{"compound": "SrCaLaBiO6", "space_group": "Pc", "method": "DD-r2SCANH with spin-orbit coupling", "theoretical band-gap energy [eV]": 4.91}
{"compound": "Cd4ZnO5", "space_group": "R3m", "method": "HSE06", "formation enthalpy [eV atom⁻¹]": -1.07}
{"compound": "PtHoGe", "space_group": "Pnma", "method": "anisotropic Eliashberg theory in PBEsol", "superconducting critical temperature Tc (anisotropic Migdal–Eliashberg) [K]": 0.8}
{"compound": "Ba3(BO3)As", "space_group": "P63/mmc", "method": "r²SCAN", "magnetic moment per atom [μB per atom]": 0.00}
{"compound": "GaTlO2", "space_group": "Ima2", "method": "r²SCAN", "magnetic moment per atom [μB per atom]": 0.00}
{"compound": "GaInAg2Te2Se2", "space_group": "C2", "method": "r2SCAN+rVV10", "largest longitudinal-mode acousto-optic figure of merit [10⁻¹⁵ s³/kg]": 55.50, "maximum Brillouin figure of merit n⁷p²/(ρv) [10⁻⁹ m² s/kg]": 199.7, "pressure dependence of the mean index of refraction d⟨n⟩/dP [10⁻³ per GPa]": -7.62, "maximum stress-optic constant C [per TPa]": 67.79}
{"compound": "Nb3Cu", "space_group": "P4/nmm", "method": "r²SCAN", "formation enthalpy [eV atom⁻¹]": 0.03}
{"compound": "InHf3N2", "space_group": "P-6m2", "method": "r²SCAN", "rms Fermi velocity [10⁵ m/s]": 3.69, "plasma frequency ωp along a [eV]": 3.37, "b-axis plasma energy ħω_p [eV]": 3.37, "plasma frequency ωp along c [eV]": 3.01}